We ran r2SCAN+rVV10 on the reaction B(CH3)3(g) → B(CH3)2* + CH3* (dissociative adsorption) at the two atoms of one dimer (bare C and bare C) on diamond(001)-2x1, H-covered except at the site (in-plane supercell area 1.01 nm²) and found that its TS distance between the B and C atoms that become bonded is 1.94 Å, its R(C-C) in the transition-state geometry, new bond is 2.47 Å, its d(B–C) at the TS (bond cleaved) is 1.68 Å and its lower bound on the imaginary vibrational wavenumber of the transition state is 144 cm⁻¹.